DFT results

| Formula | System | Functional | Remark | Mean ICOHP of the intact back bonds to F before the modification (lifted surface Mg bonded to 1 F of the added atoms) [eV] | Mean ICOHP of the intact back bonds to F after the modification (lifted surface Mg bonded to 1 F of the added atoms) [eV] |
|---|---|---|---|---|---|
| fluorinated (111) face of MgO with 13.1 bridging fluorine atoms per square nanometer, after exchange of 2.2 oxygen atoms per square nanometer for 2 F each | 0.92 nm² slab cell | r2SCAN+rVV10 | a rebuilt layer, which a real surface needn't reach; from a provisional projection | -1.32 | -1.38 |